Computed values

Formula, Space group, Case, Theory, Result
PdPtAu2, P-6m2, 3 + 3 superlattice, PBEsol, ΔE_f 0.01 eV atom⁻¹
YAl2SiGe, P3m1, 3 + 3 superlattice, PBEsol, V/N 20.0 A^3/atom